{"compound": "Tl2InBiBr6", "space_group": "R3", "system": "Te substituting for Br (site 2 of 2), 1 in 18", "method": "PBEsol", "substitutional energy [eV]": 1.7}
{"compound": "D019 Ir3W", "system": "Fe substituting for W, 1 in 6", "method": "PBEsol", "substitutional energy [eV]": 1.0}
{"compound": "PdTiP", "system": "(001) surface slab, about 11 Å thick (on the ordered crystal's own axes), with V for the outermost Ti", "method": "HSE06", "remark": "doubtful", "electron work function [eV]": 4.4}
{"compound": "IrZrBa", "space_group": "No. 129", "system": "(100) slab, 9.3 Å film", "method": "optB88-vdW", "remark": "doubtful: it includes the strain energy of another functional's geometry", "surface energy per unit area [J/m^2]": 1.1}